Task: estimate the AM05 result for the neutral lithium vacancy (site 1 of 2) in orthorhombic Li4GeO4 (lithium orthogermanate) in Cmcm (36-atom cell, from the pure elements) (remark: doubtful: it includes the strain energy of another functional's geometry).
Answer: defect formation enthalpy ΔHf 4.3 eV

Task: estimate the PBE+D3(BJ) result for sulfur-site iodine (site 3 of 5) in monoclinic Hf3ZrS5Se3 in Pm (1 in 10) (remark: doubtful).
Answer: net spin magnetisation per cell 0.311 μB and maximum local spin moment 0.057 μB